Simulation summary

[WC] (11-20)-oriented Ge5SSe2Te2 surface (R3m, rhombohedral), 4.0-Å-thick slab: valence band maximum below the vacuum level = 4.87 eV
[DFT (PBEsol)] Cd3ZnS2Se2 (Cm): lattice parameter a = 15.24 Å, b lattice parameter = 4.120 Å, c-axis lattice parameter = 7.140 Å, crystallographic density Dx = 5.223 g cm⁻³, average nearest-neighbour interatomic distance = 2.452 Å, interaxial angle β in the conventional cell = 117.6 degrees
[DFT (LDA)] NaBi, (110) film, about 14 Å thick ({100} on the underlying cubic axes), with Li for the outermost Na: work function = 3.86 eV
[DFT (r2SCAN)] YRu3AlSi (P-6m2): near-Fermi-level density of states (DOS, window half-width ≈ 0.4 eV) = 0.859 states/eV per atom